Cs2WS4 (Pmn21) by HSE06 -> computed lowest direct bandgap 3.21 eV
Bi₂RhU₂ (Pn-3m, cubic) by r2SCAN+D4 -> maximum atomic magnetic moment μ_max 2.35 Bohr magnetons, spontaneous magnetization 0.39 T, spin polarization ratio at the Fermi energy (absolute value) 56 %, energy gain of the FM state over the most stable alternative spin configuration 32 meV per magnetic atom
Ir₃OsFeMn₅ (I4₁md, tetragonal) by r²SCAN -> density 13.50 g/cc, cohesive energy per atom 5.29 eV atom⁻¹, density of states at the Fermi level 0.683 per eV per atom
CdPd₂Zr(111) surface (Fm-3m, cubic) by r²SCAN -> surface energy per unit area 1.57 J/m²